First-principles data

In the lab, Co (Fm-3m) shows a linear thermal expansion coefficient of 12.3 10⁻⁶/K (cubic, 298 K). In the lab, Co (P63/mmc) shows a Grüneisen parameter of 1.87 (298 K, from expansion, compressibility and heat capacity).
Q: What does PBEsol, quasi-harmonic to first order give for Co [Fm-3m]?
A: The average linear thermal expansion coefficient at 300 K (PBEsol) is 10.45 ppm/K, the linear thermal expansivity α averaged from 300 K to 1000 K using the PBEsol functional is 11.2 ppm/K, the PBEsol Grüneisen parameter γ at 300 K is 1.97 and the PBEsol thermal pressure coefficient at 300 K is 7.41 MPa/K.